{"compound": "Mn3TiS6", "space_group": "R3", "method": "r2SCAN", "vibrational free energy (50 K) [meV/atom]": 37, "vibrational free energy (100 K) [meV/atom]": 34, "vibrational free energy (200 K) [meV/atom]": 19, "vibrational free energy (298 K) [meV/atom]": -6, "vibrational free energy (600 K) [meV/atom]": -125, "vibrational free energy (1000 K) [meV/atom]": -343}
{"compound": "t-VLaO4", "system": "temp. 300 K", "method": "r2SCAN", "frequency below which heat is carried (50%) [cm-1]": 60, "frequency below which heat is carried (90%) [cm-1]": 162}
{"compound": "Hf2ZrPt4Sb4 (hafnium zirconium platinum antimonide)", "space_group": "I-42m", "method": "r2SCAN", "rms displacement at 298 K (Hf, c) [Å]": 0.066, "rms displacement at 298 K (Hf, perpendicular to c) [Å]": 0.064, "rms displacement at 298 K (Zr, c) [Å]": 0.064, "rms displacement at 298 K (Zr, perpendicular to c) [Å]": 0.065, "rms displacement at 298 K (Pt, c) [Å]": 0.070, "rms displacement at 298 K (Pt, perpendicular to c) [Å]": 0.070}
{"compound": "tetragonal Fe3B", "space_group": "I-4", "method": "r2SCAN", "remark": "without LO-TO splitting", "highest zone-center phonon frequency [cm⁻¹]": 548}
{"compound": "AuCrS4", "space_group": "P2/m", "system": "at 600 K", "method": "r2SCAN", "lattice thermal conductivity within one 100 nm grain (a) [W/(m K)]": 3.2, "lattice thermal conductivity within one 100 nm grain (b) [W/(m K)]": 15, "lattice thermal conductivity within one 100 nm grain (c) [W/(m K)]": 3.9}
{"compound": "BeCdSi2As4", "space_group": "I-4", "system": "electrons", "method": "HSE06 + spin-orbit coupling", "Seebeck coefficient at 600 K (doping 1e+18 per cm³) [μV/K]": -626, "Seebeck coefficient at 600 K (doping 1e+19 per cm³) [μV/K]": -428, "Seebeck coefficient at 600 K (doping 1e+20 per cm³) [μV/K]": -238, "Seebeck coefficient at 600 K (doping 1e+21 per cm³) [μV/K]": -98}
{"compound": "Ba4OCl6", "space_group": "P63mc", "method": "r²SCAN+rVV10 and r²SCAN", "remark": "signs depend on the cell's orientation", "piezoelectric stress coefficient (e15) [C/m²]": 0.05, "piezoelectric stress coefficient (e31) [C/m²]": 0.08, "piezoelectric stress coefficient (e33) [C/m²]": -0.33}
{"compound": "SnBaSi2O6", "space_group": "Cmcm", "method": "r2SCAN", "formation energy [eV per atom]": -2.83}
{"compound": "MgSn2F6 (magnesium tin fluoride)", "space_group": "P21/c", "system": "holes", "method": "HSE06 + spin-orbit coupling", "highest power factor over relaxation time (300 K) [×10¹⁰ W/(m K² s)]": 18, "highest power factor over relaxation time (600 K) [×10¹⁰ W/(m K² s)]": 23, "highest power factor over relaxation time (900 K) [×10¹⁰ W/(m K² s)]": 22}
{"compound": "Pt5InSi (platinum indium silicide)", "space_group": "P4/mmm", "method": "PBEsol + spin-orbit coupling", "resistivity at 300 K [μΩ cm]": 23.0}
{"compound": "BaCrAsO6", "space_group": "P312", "system": "at 600 K", "method": "r²SCAN+U", "lattice thermal conductivity [W/(m K)]": 2.6, "isotopically pure lattice thermal conductivity [W/(m K)]": 2.6, "lattice thermal conductivity in 100 nm grains [W/(m K)]": 2.3, "lattice thermal diffusivity [mm²/s]": 0.95, "isochoric heat capacity [MJ/(m³ K)]": 2.78, "heat capacity weighted anharmonic linewidth percent of frequency": 5.3}
{"compound": "NbO2I", "space_group": "Pnma", "method": "r²SCAN+rVV10 and r²SCAN", "electron Frohlich coupling": 1.37, "electron polaron binding [meV]": 75, "mean longitudinal polar phonon [meV]": 56}
{"compound": "Ta3B2 (tantalum boride)", "space_group": "P4/mbm", "method": "r²SCAN + spin-orbit coupling", "remark": "The undoped crystal's own electrons and holes change the coefficient by 10 μV/K or more up to 10²¹ per cm³ at 300 K, up to 10²¹ at 600 K and up to 10²¹ at 900 K, and the second set's often at heavier doping and lower temperature too. Those values hang on the overlap, and on giving electrons and holes the same relaxation time. r2SCAN can close a real gap", "undoped Seebeck coefficient with scattering by density of states (300 K) [μV/K]": -2, "undoped Seebeck coefficient with scattering by density of states (600 K) [μV/K]": -1, "undoped Seebeck coefficient with scattering by density of states (900 K) [μV/K]": -1}
{"compound": "Sn2P2Se6", "space_group": "Pc", "method": "r²SCAN+rVV10 and r²SCAN", "elastic constant (C44) [GPa]": 19.1, "elastic constant (C55) [GPa]": 16.5, "elastic constant (C66) [GPa]": 15.3, "elastic constant (C15) [GPa]": -0.4, "elastic constant (C25) [GPa]": 1.2, "elastic constant (C35) [GPa]": 5.3}
{"compound": "SbB2O4F", "space_group": "P32", "system": "holes", "method": "r²SCAN + spin-orbit coupling", "Seebeck coefficient at 900 K (doping 1e+18 per cm³) [μV/K]": 795, "Seebeck coefficient at 900 K (doping 1e+19 per cm³) [μV/K]": 597, "Seebeck coefficient at 900 K (doping 1e+20 per cm³) [μV/K]": 399, "Seebeck coefficient at 900 K (doping 1e+21 per cm³) [μV/K]": 204}
{"compound": "AgV2(PO4)(P2O7)", "space_group": "C2/c", "method": "r²SCAN+U", "remark": "without LO-TO splitting", "highest zone-center phonon frequency [cm⁻¹]": 1183}